Computed values

| formula | case | method | remark | result |
|---|---|---|---|---|
| amorphous InGaZnO4 of low density (4.75 g/cm³) | O atom (bonded to 2 In and 1 Zn; 2.55 Å from the defect) at interstitial H (charge -1; as a hydroxyl; nearest metals Zn at 2.4 Å, In at 2.7 Å, In at 2.8 Å, Zn at 2.9 Å and In at 2.9 Å) | HSE06 on r²SCAN geometries | such values missed their lab check; a learned potential made the glass; metals trap two of the electrons, and in HSE06 such forms are almost never as stable as charge +1; includes a lasting rearrangement of the glass | quadrupole coupling C_Q of ¹⁷O 5.72 MHz |
| In-Ga-O in the amorphous phase (In:Ga at. ratio 1:1) | Ga atom (bonded to 5 O at 1.81 to 2.11 Å), defect-free, quenched sample 4 | r²SCAN with semicore states | such values missed their lab check; a learned potential made the glass | quadrupole coupling C_Q of ⁷¹Ga -19.9 MHz |
| gas-phase fragmentation [Nb(OH)4]⁺ → [Nb(OH)3]⁺ + OH | - | ωB97M-V//ωB97X-D3(BJ) | not checked against measurements | dissociation energy at 0 K 4.97 eV |
| wurtzite AlN with Ca on 8.33% of the cation sites and Si on 8.33% of the cation sites | (0001) film at +1% biaxial strain, one quasi-random Al40Ca4Si4N48 cell | r²SCAN+rVV10 | - | density 3.214 g/cm³; effective polar phonon frequency (perpendicular to c) 619 cm-1; effective polar phonon frequency (along c) 567 cm-1 |
| the gas-phase dissociative electron attachment e⁻ + Mo(NtBu)(NMe2) → Mo(NMe2)⁻ + NtBu | - | PBE0-D3(BJ)//ωB97X-D3(BJ) | not checked against measurements | thermochemical threshold energy at 0 K 4.15 eV |
| In-Zn-O in the amorphous phase (In:Zn at. ratio 1:1) | In atom (bonded to 5 O; 3.46 Å from the defect) at an O vacancy holding one H (charge +1; as H on metal; the missing O was bonded to 3 In and 1 Zn; nearest metals Zn at 2.0 Å, In at 2.2 Å, In at 2.2 Å, In at 2.7 Å and Zn at 3.3 Å) | HSE06 on r²SCAN geometries | such values missed their lab check, which had only other elements; a learned potential made the glass | quadrupole coupling C_Q of ¹¹⁵In 242 MHz |
| the aqueous reaction H2O + GeH(GeH3)2(SiH3) → GeH(OH)(GeH3)2 + SiH4 | undissociated molecules at 1 mol/L in pure water, no explicit solvent | LC-ωPBE-D3(BJ)/SMD//B3LYP-D4 | checked against only a few measurements | Gibbs energy of reaction at 25 °C 11.0 kJ/mol |
| elementary step Rh(CH2CHCH2)3* → Rh(CH2CHCH2)2* + CH2CHCH2* over Rh(111) in the presence of 5.7 preadsorbed NH species per nm² | 1.57 nm² cell | RPBE//rev-vdW-DF2 | any barrier to entering the layer is left out; no saddle, and the path may rise further | energy of the proposed path's top relative to the gas-phase reactant 1.84 eV |
| the reaction SiH2OH* → SiH2* + OH* on Ru/Si-terminated CsCl-type RuSi(110) | - | r²SCAN+rVV10//rev-vdW-DF2 | not checked against measurements | reaction energy (each species adsorbed separately) 1.09 eV |
| oxidation of the Ge–Sn bond in the GeSn cluster model GeH3-SnH3 by H2O2 in aqueous solution | 3 further explicit waters, etchant at 1 mol/L, one-step oxidation | ωB97M-V/SMD//B3LYP-D4 | this method missed its lab check; the change with temperature is unreliable | Gibbs energy barrier at 80 °C (largest rise from the reactants or any minimum reached first) 167.4 kJ/mol; log10 of the Eyring rate per bond in s⁻¹ (80 °C, 1 mol/L of etchant) -11.9 |
| bare (0001)-oriented ruthenium surface | F atom (bonded to C) of intact adsorbed CF, coverage 0.99 per nm² | RPBE ΔSCF on r²SCAN+rVV10 geometries | not checked against measurements | core-level F 1s binding-energy shift (relative to F bonded to H in gaseous HF, after adding the adsorbate-free surface's work function) -4.00 eV |
| SiOCH(CH2N(CH3)2)(CH3) adsorbed on Ni/Si-terminated NiSi(010) (axes b < a < c) | - | rev-vdW-DF2 | - | shortest bond from adsorbate N to surface Si 2.18 Å; shortest bond from adsorbate Si to surface Ni 2.24 Å; shortest bond from adsorbate Si to surface Si 2.39 Å; C-C bond length within the adsorbate 1.53 Å; longest C-N bond length within the adsorbate 1.51 Å; C-O bond length within the adsorbate 1.43 Å |